crystal; symmetry; case; method; remark; ΔE_sub [eV]
TiMoS3Te; #156; In_Mo center (next to 6 S), 1 in 6; rev-vdW-DF2; -; 3.6
Mg2CdZnSe4; #156; Sb_Cd center, 1 in 4; PBEsol; -; 2.5
La4Te7; #35; Br_Te center (5-fold site), 1 in 21; PET-MAD-S 1.6 (machine-learned potential); -; -0.7
Ca2Pt4GaSi3; #21; As_Si center (5-fold site), 1 in 9; SevenNet-l3i5 (machine-learned potential); -; 0.4
In2NP; #156; S_N center (site 1 of 3), 1 in 9; TM; doubtful: it includes the strain energy of another functional's geometry; -1.9
KSnF3; #11; Na_K center, 1 in 6; r2SCAN+SOC; -; 0.4
CaGe2O5; #2; Ag_Ge center (site 3 of 3), 1 in 8; HSE06; -; 8.6
Mg2RuGa; #194; Mn_Ru center, 1 in 8; AM05; doubtful: it includes the strain energy of another functional's geometry; 1.3
SrTl2O2; R-3m; Pb substituting for Tl, 1 in 14; vdW-DF2; doubtful: it includes the strain energy of another functional's geometry; 0.6
Pd3AuBi2Sb6; #148; Pb_Bi center, 1 in 8; PET-OMat-S (machine-learned potential); -; 0.2
Ge3Zr2TiO9; #143; Ga_Ge center (site 2 of 3), 1 in 9; PET-OMat-S (machine-learned potential); -; 0.6
LiCu3MnSe4; #215; Bi_Mn center, 1 in 4; PBEsol; -; 2.3